First-principles data

Within HSE06+D3, ClF (P21/c, monoclinic) (at 4.5 GPa) is found to have a longest center-to-vertex distance in the Cl coordination polyhedron of 1.626 Å and a change in cell volume of -25.18 %.